Computed values

Th diffusion along the coincidence interface of Ir(111) with bcc Ta(110) (matched at 6:5 surface cells, rotated by 19.5°, Ta strained by 0.8% and -1.3%) was studied in RPBE (remark: the same calculation in r2SCAN missed its lab check; an idealized interface), where its energy of substitutional Th relative to the lowest-energy Th configuration there equals 0.00 eV and its relative stability of the Th_Ir–V_Ir pair (energy above the most stable Th state there) equals 0.01 eV.